[ωB97M-V/SMD//B3LYP-D4 with no outer waters] aqueous [MoOCl(OH)2(H2O)2], distorted octahedral, doublet: Wiberg index W_Mo–Cl = 0.56, molybdenum–oxo Wiberg bond order (WBO) = 1.89, lowest Mo–OH Wiberg bond index = 0.73, maximum Mo–OH Wiberg bond index = 0.78, lowest Mo–H2O bond order (Wiberg) = 0.17, max. WBI(Mo–OH2) = 0.28